gas-phase dissociation SbH2(tBu)⁺ → SbH(tBu)⁺ (rearranged) + H; ωB97M-V//ωB97X-D3(BJ) (remark: not checked against measurements); E_diss at 0 K 2.14 eV
gaseous IrH2F2⁺, triplet, rearranged, cation of: difluorodihydridoiridium; ωB97X-D3(BJ); stockholder (Hirshfeld) charge on Ir 0.72 e; min. signed Hirshfeld charge on one H atom 0.07 e; max. Hirshfeld charge on one H atom 0.32 e; min. signed Hirshfeld charge on one F atom -0.10 e; max. Hirshfeld charge on one F atom -0.01 e; Ir Hirshfeld spin population 1.76
bcc tantalum, Cd_Ta defect; r2SCAN (remark: the same calculation in PBEsol missed its lab check); elastic dipole P, with Pij = P δij (positive for expansion of the host) 2.1 eV
InGaZnO4 (amorphous, bare surface), Cl atom (in a molecule with no bond to the surface; bonded to 2 F) of intact adsorbed ClF3, adsorbed at an areal density of 0.86/nm²; HSE06 ΔSCF on r2SCAN+rVV10 geometries (remark: its lab check passed, but had no case like this; one small patch, and a learned potential made the glass; partly dissociated, with a bond stretched by over 18%; at best metastable, as a reacted form is lower; less sure, as electrons probably drifted into a level that the hole pulls down; a charge-transfer final state, so the main line may lie higher); Cl 2p3/2 BE (vs. E_vac of the adsorbate-free surface, one-point calibration to experiment) 210.23 eV